DFT results

Fe6AlGe [P-6m2, no. 187] by DFT (PBEsol) => DOS within ~0.4 eV of E_F 0.850 states/eV per atom, spin polarisation in the vicinity of the Fermi level -14.98 %, maximum spin magnetic moment on a single atom 2.136 μ_B
rhodium (Rh), Ni_Rh defect, substituted fraction x = 1/27 by AM05 => DOS within ~0.4 eV of E_F 1.466 states/eV per atom
Ba2PdZn3Ga4 [P-4m2, no. 115] by BEEF-vdW => DOS within ~0.4 eV of E_F 0.505 states/eV per atom
VMoO5 [P4/n], Nb substituting for Mo, 1 in 4 by DFT (r2SCAN) => DOS within ~0.4 eV of E_F 0.128 states/eV per atom, spin polarisation in the vicinity of the Fermi level 97.64 %, net spin magnetisation per cell 3 μ_B, maximum spin magnetic moment on a single atom 0.542 μ_B
SrYNi2Ge4 [C2, no. 5], La_Sr defect, substituted fraction x = 1/4 by DFT (r2SCAN) => DOS within ~0.4 eV of E_F 0.393 states/eV per atom
Ba3CaRh2O9 [P-3m1, no. 164], Ni_Rh defect, substituted fraction x = 1/4 by hybrid DFT (HSE06) (remark: doubtful: the cell isn't fully relaxed) => DOS within ~0.4 eV of E_F 0.102 states/eV per atom, spin polarisation in the vicinity of the Fermi level -99.98 %, net spin magnetisation per cell 7 μ_B, maximum spin magnetic moment on a single atom 1.401 μ_B
D0c Pt3Al, Ni_Al defect, substituted fraction x = 1/8 by DFT (PBEsol) => DOS within ~0.4 eV of E_F 0.764 states/eV per atom, spin polarisation in the vicinity of the Fermi level -9.23 %, net spin magnetisation per cell 1.226 μ_B, maximum spin magnetic moment on a single atom 0.716 μ_B
Zn2Ga2Al3 [P-1, no. 2], neutral Vac_Ga defect, 28-atom supercell by DFT (PBEsol) => DOS within ~0.4 eV of E_F 0.376 states/eV per atom
Ti4VO8 [C2/m, no. 12], neutral Va_Ti defect (site 3 of 3), 26-atom supercell by BLYP => DOS within ~0.4 eV of E_F 0.340 states/eV per atom, spin polarisation in the vicinity of the Fermi level 6.37 %, net spin magnetisation per cell 1.573 μ_B, maximum spin magnetic moment on a single atom 1.278 μ_B
Ba2RhBiN [P4/mmm] by hybrid DFT (HSE06) => DOS within ~0.4 eV of E_F 0.290 states/eV per atom
Zr3PdZn2 [P4/mmm, no. 123], neutral Vac_Zn defect, 24-atom supercell by HSEsol => DOS within ~0.4 eV of E_F 0.664 states/eV per atom
SrAg2GaGe [I4mm, no. 107], neutral Ge_i defect, 25-atom supercell by BEEF-vdW => DOS within ~0.4 eV of E_F 0.339 states/eV per atom
ZrMoN2 [R-3, no. 148] by optB88-vdW => DOS within ~0.4 eV of E_F 0.328 states/eV per atom
MgLa2CoC [P4/mmm, no. 123], neutral C_i defect, 30-atom supercell by DFT (PBEsol) => DOS within ~0.4 eV of E_F 0.668 states/eV per atom
Hf5Te4 [I4/m, no. 87], Mo_Hf defect (12-fold site), x_Mo = 20% by DFT (r2SCAN) => DOS within ~0.4 eV of E_F 0.455 states/eV per atom
TaIrRhZn [I-4m2, no. 119], neutral Vac_Ta defect, 32-atom supercell by DFT (r2SCAN) => DOS within ~0.4 eV of E_F 0.374 states/eV per atom
VPt2Pd [P4/mmm, no. 123], neutral N_i defect, 32-atom supercell by r²SCAN+rVV10 => DOS within ~0.4 eV of E_F 0.875 states/eV per atom, spin polarisation in the vicinity of the Fermi level 52.33 %, net spin magnetisation per cell 11.99 μ_B, maximum spin magnetic moment on a single atom 1.694 μ_B
HfZr5NbN7 [R3m] by TM => DOS within ~0.4 eV of E_F 0.340 states/eV per atom
La2RhCo3As4 [C222], Ru substituting for Co (5-fold site), 1 in 9 by DFT (PBEsol) => DOS within ~0.4 eV of E_F 0.636 states/eV per atom, spin polarisation in the vicinity of the Fermi level 3.80 %, net spin magnetisation per cell 2.579 μ_B, maximum spin magnetic moment on a single atom 0.779 μ_B
Zr2RhNiCu2In2 [P-4m2, no. 115], neutral Ni_Cu defect (site 1 of 2), 32-atom supercell by AM05 => DOS within ~0.4 eV of E_F 0.599 states/eV per atom
SrCaMg5Ag [Pm, no. 6] by DFT (r2SCAN) => DOS within ~0.4 eV of E_F 0.504 states/eV per atom
NiAuSn4 [P4/mmm] by BEEF-vdW => DOS within ~0.4 eV of E_F 0.460 states/eV per atom
NbCo4Ag [F-43m, no. 216] by DFT (r2SCAN) => DOS within ~0.4 eV of E_F 0.973 states/eV per atom, spin polarisation in the vicinity of the Fermi level -49.24 %, maximum spin magnetic moment on a single atom 1.773 μ_B
BaCaTa2O6 [P4/mmm, no. 123], neutral Vac_Ca defect, 40-atom supercell by DFT (r2SCAN) => DOS within ~0.4 eV of E_F 0.223 states/eV per atom
rock-salt TaC [Fm-3m], Pd substituting for Ta, 1 in 16 by DFT (PBEsol) => DOS within ~0.4 eV of E_F 0.375 states/eV per atom
Nb2MoGa2 [P4/mbm, no. 127] by hybrid DFT (HSE06) => DOS within ~0.4 eV of E_F 0.316 states/eV per atom
Pd3Al [P4/mbm, no. 127], Au_Pd defect (site 1 of 3), substituted fraction x = 1/24 by MS-B86bl => DOS within ~0.4 eV of E_F 0.565 states/eV per atom
CuAu-type NiPt, vanadium replacing Ni, substituted fraction x = 1/16 by DFT (PBEsol) => DOS within ~0.4 eV of E_F 1.444 states/eV per atom, spin polarisation in the vicinity of the Fermi level -30.23 %, net spin magnetisation per cell 12.79 μ_B, maximum spin magnetic moment on a single atom 0.662 μ_B
IrNiCu2Al4 [Cmm2, no. 35], neutral Cu_Al defect (site 2 of 3), 32-atom supercell by MS-PBEl => DOS within ~0.4 eV of E_F 0.231 states/eV per atom
Pd8Ga2Ge [Immm, no. 71] by vdW-DF3-opt2 => DOS within ~0.4 eV of E_F 0.445 states/eV per atom
Ca2Pt4CuSi3 [P-4m2, no. 115], neutral Cu_Pt defect (site 3 of 3), 30-atom supercell by DFT (r2SCAN) => DOS within ~0.4 eV of E_F 0.477 states/eV per atom
ZrPdZn11 [P-1, no. 2], neutral Vac_Zn defect (next to 10 Zn), 26-atom supercell by HSEsol => DOS within ~0.4 eV of E_F 0.303 states/eV per atom